- ZrTa3Re4 (P4/mmm, No. 123): r²SCAN enthalpy of formation -0.44 eV/atom
- Ta4NiP (P4/nbm): r²SCAN enthalpy of formation -0.63 eV/atom
- MgHf2Ti2Hg4B4 (P-3m1, No. 164): PBEsol enthalpy of formation -0.59 eV/atom
- Sr2La10Ga10HfSiO36 (P3, No. 143): r²SCAN enthalpy of formation -3.02 eV/atom
- Hf3P (Cmcm, No. 63): r²SCAN enthalpy of formation -0.85 eV/atom
- rock salt TiC: r²SCAN enthalpy of formation -0.98 eV/atom [expt.: formation enthalpy = -44.1 kcal/mol (298 K)]
- Ta3N (I4/mmm, No. 139): r²SCAN enthalpy of formation -0.64 eV/atom
- TiTa2GeCN (P63mc, No. 186): r²SCAN enthalpy of formation -0.88 eV/atom